DFT results

Compound & Case & Method & Remark & Bond length averaged over the stretching bonds [Å] \\
\hline
α-cristobalite SiO2(101) surface with 4.9 single silanol groups per nm² & band of the Si-O stretch of OH bonded to Si (mixed with the bend of OH bonded to Si; motion of the slab's own bonds; the 2nd highest in wavenumber of 3 such; 3 modes per cell) at the reacting site after the step O-H* + SiPh(OMe)3 → O-SiPh(OMe)2* + MeOH, 1.6 nm² cell & rev-vdW-DF2 & the product may have lower forms & 1.636 \\